DFT results

We ran PET-OMAD-S (machine-learned potential) on SrNbSb2 (space group R-3m, #166) and found that its volume is 27.0 Å³/atom. When ordered Sc0.8Ga0.2N (space group I4/m, #87) is calculated with r2SCAN meta-GGA, the computed smallest direct gap is 1.757 eV. When CoAu5 (space group C2/m, #12) is calculated with PET-OMat-S (machine-learned potential), the lowest optical phonon at the zone centre (negative if imaginary) is 49.63 cm⁻¹. We ran r2SCAN meta-GGA on Y5ScPt3Pd3 (space group Imm2, #44) and found that its volume is 20.7 Å³/atom. When BaNbS3 (space group Pm-3m, #221) ((001) biaxial strain, ε = +0.5%) is calculated with HSE06 hybrid DFT, the computed band gap is 0.00 eV. We ran PET-OMat-S (machine-learned potential) on ordered Mg0.125Hg0.875S0.5Se0.5 (space group P3m1, #156) ((11-20) biaxial strain, ε = +1.2%) and found that its energy relative to the unstrained cell is 1.690 meV/atom and its mean in-plane stress, positive in tension is 0.797 GPa. We ran DFT-LDA on Cs2MnF5 (space group P4/mmm) (+1.5% biaxial strain in the (001) plane, other dimensions held) (remark: not the ground state) and found that its largest spin moment on one atom is 3.547 μB, its magnetocrystalline anisotropy (positive for an easy axis) is 0.169 meV/atom, its magnetocrystalline anisotropy per volume (positive for an easy axis) is 1.345 MJ/m³, its orbital moment of the most magnetic element is -0.024 μB, its energy relative to the unstrained cell is 0.808 meV/atom and its mean in-plane stress, positive in tension is 0.763 GPa. When C4H5N3Se (space group P-1) (at 4.5 GPa) is calculated with r²SCAN+D3(BJ), the lattice constant a is 6.155 Å, the lattice constant b is 6.226 Å, the lattice constant c is 6.458 Å, the density is 2.487 g/cm³, the mean distance to the nearest neighbour is 1.184 Å and the shortest distance from N to its first shell of neighbours is 1.030 Å. We ran PET-OMAD-S+D3(BJ) (machine-learned potential) on Rb4CdAs2 (space group R-3m) and found that its elastic constant C44 is 5.29 GPa, its Poisson's ratio (Hill average) is 0.298, its longitudinal speed of sound in a polycrystal is 2.711 km/s, its transverse speed of sound in a polycrystal is 1.454 km/s and its elastic Debye temperature is 142.6 K. We ran r2SCAN meta-GGA on V5Si (space group Cmmm) (-2% biaxial strain in the (001) plane) and found that its density of states within about 0.2 eV of the Fermi level is 0.893 states/eV per atom, its energy relative to the unstrained cell is 7.344 meV/atom and its mean in-plane stress, positive in tension is -3.963 GPa. We ran mBEEF on Mg2ZnGeO4 (space group C2/m, #12) and found that its formation energy is -1.93 eV/atom. We ran DFT (PBEsol) on FeRh2S4 (space group P-1) and found that its density is 6.319 g/cm³, its mean distance to the nearest neighbour is 2.287 Å, its lattice constant a is 3.429 Å, its lattice constant b is 5.973 Å, its lattice constant c is 5.999 Å and its mean distance from the S site to its first shell of neighbours is 2.351 Å.